DFT results

Calculations on a neutral Va$_{V}$ center in Zr$_2$Ti$_2$VN$_5$ (R-3m) (40-atom cell, from the pure elements) with LDA (remark: doubtful: it includes the strain energy of another functional's geometry) yield an E$_{form}$ of 2.59 eV.